Simulation summary

trigonal CdZnTe2 (P3m1) was studied in TM (remark: doubtful: the cell isn't fully relaxed), where its mean atomic volume equals 31 Å³ per atom.
Ca4N2ClI (P-6m2) (at 2 GPa) was studied in HSE06 hybrid DFT, where its lowest Γ-point phonon frequency excluding acoustic modes (imaginary reported as negative) equals 65.99 cm-1.
HfMo2O (Cmmm) was studied in MACE-MPA-0 (machine-learned potential) (remark: doubtful: it relaxed to a cell whose proportions differ from the given one's by over 8%; without LO-TO splitting), where its highest-frequency Γ mode without LO–TO splitting equals 535 cm-1.
trigonal Nb2CN (P3m1) was studied in r2SCAN meta-GGA (remark: without LO-TO splitting), where its highest-frequency Γ mode without LO–TO splitting equals 644 cm-1.
Within GGA-PBEsol, rhombohedral ZnBi2TiO6 (R3) is found to have a bulk modulus B of 103 GPa.
tetragonal Ti3WIr2 (P4/mmm) was studied in PBEsol+SOC, where its average DOS within approximately ±0.2 eV of the Fermi level equals 0.722 states/eV per atom.
tetragonal RbK3S2 (P-4m2) was studied in GGA-PBEsol (remark: without LO-TO splitting), where its highest-frequency Γ mode without LO–TO splitting equals 184 cm-1.
Within PET-OMAD-S (machine-learned potential), orthorhombic MgHg2Cd2S5 (Imm2) is found to have a lowest Γ-point phonon frequency excluding acoustic modes (imaginary reported as negative) of 21.68 cm-1.
Within r2SCAN meta-GGA, orthorhombic Cu2CdGeS2Te2 (Fmm2) (remark: doubtful: the gap is so narrow that the bands may be inverted) is found to have an electron band mass of 0.08 m₀.
Within HSE06 hybrid DFT, monoclinic Cu2Te2S (C2/m) (+3% biaxial strain in the (001) plane) is found to have a mean atomic volume of 23 Å³ per atom.
Within LDA+SOC, Zn3Se2Te (I-4m2) is found to have an orientationally averaged effective hole mass (harmonic average) of 0.138 m₀.
Within HSE06 hybrid DFT, cubic LiNbPtCd (F-43m) is found to have a calculated E_gap of 1.0 eV.